Simulation summary

| compound | symmetry | case | method | remark | result |
|---|---|---|---|---|---|
| zinc-blende boron phosphide | F-43m | +3.38% shear strain between [110] and [001] | SevenNet-l3i5 (machine-learned potential) | - | strain energy E_s 2.910 meV atom⁻¹; stress in shear 2.387 GPa |
| hcp rhenium | P63/mmc | +2.4% biaxial strain in the (0001) plane | EAM (force field) | - | strain energy E_s 38.05 meV atom⁻¹; average in-plane stress (tensile positive) 16.79 GPa |
| wurtzite gallium nitride | - | -3% uniaxial strain along [0001] | Stillinger-Weber (force field) | - | strain energy E_s 9.912 meV atom⁻¹; tension-positive uniaxial stress -9.092 GPa |
| antifluorite lithium telluride | - | +1.2% uniaxial strain along [111] | PET-OMAD-S+D3(BJ) (machine-learned potential) | - | strain energy E_s 0.499 meV atom⁻¹; tension-positive uniaxial stress 0.627 GPa |
| InAlO3 | R3m | -1.5% biaxial strain in the (0001) plane | PET-OMAD-S+D3(BJ) (machine-learned potential) | - | strain energy E_s 5.644 meV atom⁻¹; average in-plane stress (tensile positive) -5.772 GPa |
| hcp cadmium | - | -0.8% uniaxial strain along [0001] | PBEsol | doubtful: the k-mesh, or the interpolation on it, may be too coarse | strain energy E_s 0.439 meV atom⁻¹; tension-positive uniaxial stress -0.495 GPa |
| face-centered cubic gold | - | +2% biaxial strain in the (001) plane | PBE | doubtful | strain energy E_s -0.447 meV atom⁻¹ |
| Cr3Si-type Nb3Sb | - | -3.6% uniaxial strain along [001], other dimensions held | PET-MAD-S 1.6 (machine-learned potential) | - | strain energy E_s 23.62 meV atom⁻¹; tension-positive uniaxial stress -11.97 GPa |
| ordered Ga0.5Al0.5Sb | P-4m2 | +1.2% biaxial strain in the (001) plane | PET-OMAD-S (machine-learned potential) | - | strain energy E_s 1.832 meV atom⁻¹; average in-plane stress (tensile positive) 0.842 GPa |
| GaAlN2 | P4/mmm | +2.4% biaxial strain in the (001) plane, other dimensions held | PBEsol+D3 | - | strain energy E_s 17.12 meV atom⁻¹; average in-plane stress (tensile positive) 11.96 GPa |
| body-centered cubic potassium | - | -1.6% biaxial strain in the (110) plane | MACE-MPA-0 (machine-learned potential) | - | strain energy E_s 0.747 meV atom⁻¹; average in-plane stress (tensile positive) -0.102 GPa |
| 6H-silicon carbide | - | +2.4% biaxial strain in the (11-20) plane, other dimensions held | PET-OMAD-S+D3(BJ) (machine-learned potential) | - | strain energy E_s 19.84 meV atom⁻¹; average in-plane stress (tensile positive) 12.45 GPa |
| fcc silver | - | +1.5% biaxial strain in the (001) plane, other dimensions held | EAM (force field) | - | strain energy E_s 5.037 meV atom⁻¹; average in-plane stress (tensile positive) 3.024 GPa |
| BeZnSeTe | R3m | -2% biaxial strain in the (0001) plane | PET-MAD-S 1.6 (machine-learned potential) | - | strain energy E_s 7.561 meV atom⁻¹; average in-plane stress (tensile positive) -2.792 GPa |
| ordered Si0.5Ge0.5 | P-3m1 | +3.6% uniaxial strain along [0001] | rSCAN | - | strain energy E_s 16.03 meV atom⁻¹; tension-positive uniaxial stress 6.508 GPa |
| ordered Mg0.5Zn0.5O | P-6m2 | -1% biaxial strain in the (0001) plane | rigid-ion Morse (force field) | - | strain energy E_s 2.045 meV atom⁻¹; average in-plane stress (tensile positive) -3.059 GPa |